DFT results

According to DFT (r2SCAN), F on C's site next to a vacancy of Si in 4H-SiC (P63mc) (4H polytype, charge -3, on the Si site with 4 C at 1.88 to 1.89 Å and the C site with 4 Si at 1.88 to 1.90 Å) (remark: such values missed their lab check; the frozen core may make Si's shifts 10 to 20% too large) has an initial-state Si 2p binding-energy shift from the perfect crystal (one atom 3.1 Å from the defect's centre, the higher in value of 2 sorts there) of -1.50 eV, an initial-state Si 2p binding-energy shift from the perfect crystal (one atom 3.5 Å from the defect's centre) of -1.57 eV, an initial-state Si 2p binding-energy shift from the perfect crystal (mean over 2 atoms 3.6 Å from the defect's centre) of -1.54 eV and an initial-state Si 2p binding-energy shift from the perfect crystal (one atom 3.8 Å from the defect's centre) of -1.45 eV.